Simulation summary

Ti3Nb2Ru5 (space group P2/m) by MACE-MPA-0 (machine-learned potential) (remark: without LO-TO splitting) => highest optical phonon frequency at Γ 297 1/cm
wurtzite ZnO by CHGNet 0.3.0 (machine-learned potential) => Voigt–Reuss–Hill shear modulus 32.71 GPa, VRH Young's modulus 90.06 GPa, elastic constant C11 167.9 GPa, elastic constant C12 107.3 GPa, elastic constant C13 91.17 GPa, elastic constant C33 178.5 GPa [measured: shear modulus 47 GPa, Young's modulus 123.5 GPa (bulk reference value, conventional grain size), C11 210 GPa (single crystal), C12 121.1 GPa (single crystal), C13 105.1 GPa (single crystal), C33 209.5 GPa (300 K)]
ordered Sn0.1Si0.4Ge0.5 (space group I-4) by GFN1-xTB (tight binding) => elastic constant C13 58.74 GPa, elastic constant C33 112.7 GPa, elastic constant C44 44.78 GPa, Poisson's ratio (Voigt–Reuss–Hill average) 0.294, HV (empirical estimate) 5.497 GPa, vL (polycrystal) 5.495 km/s
B2 RuSi by PET-OMat-S (machine-learned potential) => mean atomic volume 12.7 A^3/atom
BaInP (space group I41md), at 3 GPa by r²SCAN (remark: doubtful: so small a gap may close between the k-points) => calculated band gap Eg 0.04 eV
CuLaO2 (space group R-3m) by PBEsol => calculated band gap Eg 1.24 eV
hexagonal GeSb4Te7 (space group P-3m1) by rVV10 => unit cell dimension a 4.378 angstrom, unit-cell parameter c 23.95 angstrom, density 6.069 g/cm^3, mean NN distance 3.072 angstrom [measured: a = 4.21, c = 23.65 Å (hexagonal), density 6.503 g/cm³ (trigonal, calculated from lattice parameters)]
LiBiO2 (space group P4mm) by MACE-MPA-0+D3(BJ) (machine-learned potential) => lowest Γ-point phonon frequency excluding acoustic modes (imaginary reported as negative) 206.7 1/cm